Simulation summary

[r2SCAN+rVV10] chromium dioxide (Pmmn): maximum local magnetic moment = 1.77 μ_B, saturation magnetisation μ_0M_s = 0.75 T, E(lowest non-FM order) − E(FM) = 5 meV per magnetic atom; vs lab value: CrO2 (P42/mnm): saturation magnetisation = 0.647 T (298 K)
[r2SCAN meta-GGA] thallium nickelate (Pnma), (100)-oriented surface: specific surface energy = 1.17 J m⁻²
[r2SCAN meta-GGA] BeCr2 (I4/mcm): net spin moment = 0.00 Bohr magnetons per atom
[r2SCAN+rVV10] CrSeI (Pmmn) (remark: the magnetic order is undecided): maximum local magnetic moment = 2.94 μ_B, saturation magnetisation μ_0M_s = 0.43 T, E(lowest non-FM order) − E(FM) = 0.0 meV per magnetic atom